| Formula | Symmetry | System | Method | Remark | Result | measured |
|---|---|---|---|---|---|---|
| TiTa4Hf3Si4 | Amm2 | +2% equibiaxial strain in (001) | HSE06 | - | calculated band gap 0.0 eV | - |
| NiRu3Hf8 | P4/mmm | - | PET-OMat-S (machine-learned potential) | - | lowest optical phonon frequency at Γ (imaginary shown as negative) 29.79 cm⁻¹ | - |
| IrCe2Ge | P21/m | at the lattice parameters of La2IrGe | rVV10+SOC | - | density of electronic states g(E) within roughly 0.2 eV on either side of the Fermi level 2.794 states/eV per atom; largest local magnetic moment (spin contribution) 0.423 Bohr magnetons; magnitude of the largest atomic orbital magnetic moment 0.263 Bohr magnetons | - |
| double perovskite WZnBa2O6 | - | - | HSE06 | - | E_form -2.5 eV atom⁻¹ | - |
| AgAlTe2 | I-42d | -3% biaxial strain in the (100) plane | HSEsol | - | calculated band gap 2.0 eV | unstrained AgAlTe2 (chalcopyrite, I-42d): band gap 2.27 eV (direct) |
| Ga2In3As3Sb2 | Imm2 | +1.5% uniaxial deformation along [010] | TM | - | total energy per atom referenced to zero strain 1.309 meV/atom; applied uniaxial stress (σ > 0 for tension) 0.918 GPa | - |
| Sn2AgCa | P4/nmm | - | r2SCAN | - | average volume per atom 25 Å³ per atom | - |
| In3Se | Imm2 | - | HSEsol | - | average volume per atom 26 Å³ per atom | - |
| MgSiS3 | C2/c | - | r2SCAN+rVV10 | - | calculated minimum direct band gap 2.528 eV | - |
| Mn2FeS4 | C2/m | - | r2SCAN | doubtful: the cell isn't fully relaxed | average volume per atom 17 Å³ per atom | - |
| TaMg2O3 | P-3m1 | - | PET-OMat-S (machine-learned potential) | - | average volume per atom 10 Å³ per atom | - |
| Sc3In3WO12 | R3 | - | CHGNet 0.3.0+D3(BJ) (machine-learned potential) | - | average volume per atom 12 Å³ per atom | - |
| In4N2AsSb | Pmm2 | - | r2SCAN | - | E_form 0.1 eV atom⁻¹ | - |
| Sc4PbBaO8 | F-43m | - | GW (G₀W₀@r2SCAN) | - | calculated band gap 4.1 eV | - |
| Ta2BaSe2S4 | Cm | at 0.5 GPa | r2SCAN | - | hole eff. mass (directional harmonic avg.) 0.532 m0 | - |
| Ga2AlN2P | Imm2 | - | MS-PBEl | - | E_form -0.4 eV atom⁻¹ | - |
| Os2PuGe2 | I4/mmm | - | r2SCAN | - | average volume per atom 18 Å³ per atom | - |
| GaV2S4 | I41/amd | +2% uniaxial deformation along [110] | EV93 | - | density of electronic states g(E) within roughly 0.4 eV on either side of the Fermi level 0.613 states/eV per atom; largest local magnetic moment (spin contribution) 2.010 Bohr magnetons | - |
| Sn2ZrS2Se4 | Cm | at 1 GPa | HSE06+D3 | - | calculated band gap 1.0 eV | - |
| ZrSnBr6 | C2/m | - | PET-OMat-S+D3(BJ) (machine-learned potential) | without LO-TO splitting | highest phonon wavenumber at q = 0 (without LO–TO splitting) 215 cm⁻¹ | - |
| ZrHf2N2 | R3m | at 5 GPa | HSE06 | - | calculated band gap 0.0 eV | - |
| Ge2N2O | Cmc21 | strained +3.38% in shear between [100] and [010] | DD-r2SCANH | - | calculated minimum direct band gap 5.586 eV | - |
| Ni5Zn | P6/mmm | - | LDA | doubtful: it includes the strain energy of another functional's geometry | energy difference ΔE with respect to the Cmmm phase 265.8 meV/atom | - |
| Zn5CdSSe5 | P3m1 | -0.8% uniaxial deformation along [11-20] | LDA | - | calculated band gap 1.1 eV | - |